- BaFeN<sub>3</sub>(010) [C2/m, No. 12], 4.4 Å slab: PBEsol surface energy σ 0.46 J m⁻²
- Ti<sub>2</sub>PdSi<sub>2</sub> [C2/m, No. 12], Sn<sub>Si</sub> center (next to 3 Pd, 1 Si and 5 Ti), substituted fraction x = 1/12: SG4 mean density of states in a window of roughly ±0.4 eV centred on E<sub>F</sub> 0.627 states/eV per atom
- HgZnSTe [P6<sub>3</sub>mc, No. 186], Se<sub>Te</sub> center, substituted fraction x = 1/8: PBEsol calculated gap between the highest occupied and lowest unoccupied levels 0.000 eV
- PdSeS [P3m1, No. 156]: PET-OMat-S (machine-learned potential) (remark: doubtful: it includes the strain energy of another functional's geometry) energy of mixing ΔE<sub>mix</sub> (reference states: PdSe<sub>2</sub> and PdS<sub>2</sub>, both in space group P-3m1) 8.218 meV/atom